Task: estimate the DFT-PBEsol result for HgZn2S2Se (Imm2).
Answer: bulk elastic modulus 68 GPa

Task: estimate the optB88-vdW result for Cd2Sn2S3Se (R3m).
Answer: bulk elastic modulus 58 GPa